{"formula": "NaSnN", "sg": "P63mc", "xc": "r²SCAN+rVV10", "enthalpy of formation [eV atom⁻¹]": -0.2}
{"formula": "Rb2Zn3Te4", "sg": "C222", "xc": "r2SCAN", "electronic part of the relative permittivity (εel)": 5.88}
{"formula": "KAuTe", "sg": "Pmma", "xc": "r²SCAN+rVV10", "crystal density [g cm⁻³]": 6.13, "energy of cohesion [eV atom⁻¹]": 3.13}
{"formula": "Mg5InGa", "sg": "P4/mmm", "case": "wavelength: 250, thickness: 10", "xc": "PBEsol", "b*": -1, "chroma": 2, "flat-surface solar absorptance [%]": 25, "daylight transmittance at a film thickness of 10 nm [%]": 11, "width of the photon-energy range with indefinite permittivity [eV]": 0.00, "polarised reflectance contrast ΔR at 250 nm [points]": 2}